* La3RuSn(0 1 0) slab [P21/m, No. 11], 10.9 Å film: r²SCAN calculated band gap Eg 0.00 eV
* ZrCoGa2(0 1 0) slab [Cmcm, No. 63], 9.4 Å film: r2SCAN+rVV10 calculated band gap Eg 0.00 eV
* half-Heusler ZrIrAs(1 1 0) slab [F-43m, No. 216], 4.3 Å film: r²SCAN VBM depth below vacuum 3.71 eV
* BaCaZnS3 [Cmcm], Hg substituting for Zn, 1 in 6: r²SCAN unit cell dimension a 4.103 angstrom, cell parameter along the b axis 13.71 angstrom, lattice constant c 10.62 angstrom, average distance from the dopant site to its 4 nearest neighbors 2.562 angstrom, change in average atomic volume 0.976 %